DFT results

[r²SCAN on HSE06 geometries] 3C-carborundum, Fe dopant on a Si site (FeSi), 3C polytype, charge 0, spin 2, about C3v symmetry, nucleus: Si with 4 C at 1.88 to 1.90 Å, 3.09 Å from the atom with the most spin, mean of 3 alike (remark: may be spin-contaminated; the isotropic part lacks core polarization): ²⁹Si isotropic hyperfine coupling constant = -8.78 MHz, axial component b of the ²⁹Si hyperfine tensor (A∥ = a + 2b) = -0.76 MHz
[PBEsol on HSE06 geometries] c-elemental silicon, Cu interstitial (Cuᵢ), charge 0, spin 1/2, about Td symmetry, nucleus: Si with 4 Si at 2.36 to 2.39 Å and 1 Cu at 2.42 Å, 2.42 Å from the atom with the most spin, mean of 4 alike (remark: probably depends on the cell's size; the isotropic part lacks core polarization): ²⁹Si isotropic hyperfine coupling constant = -27.3 MHz, axial component b of the ²⁹Si hyperfine tensor (A∥ = a + 2b) = 0.07 MHz